Computed values

compound; space group; functional; mean electron effective mass [m_e]
Al2Ga2SbAs3; Cmm2; SCAN; 0.08
Al7GaP2As6; Imm2; PBE; 0.21
WMo3S8; Cm; r²SCAN+rVV10; 0.73
In4GaP5; Imm2; PBEsol; 0.06